Calculated properties

formula	system	functional	remark	smallest Nb-Nb separation within the cluster [Å]	distance to the nearest surface N atom [Å]	cluster charge by Bader (QTAIM) partitioning [e]	Hirshfeld-partitioned net spin moment on the supported cluster [μB]	adhesion energy from a single-point free-cluster reference at the supported geometry (positive if bound) [eV]
6-atom Nb cluster on bare β-Mo2N(001)	lowest in energy among the heaped or upright isomers	PBEsol	-	2.50	2.05	1.82	0.0	19.98
a 4-atom Nb cluster on bare cubic TaN(100), distorted	lowest flat-lying form	PBEsol	a soft, vacancy-free slab, unlike the real crystal	2.57	2.03	1.07	0.0	13.12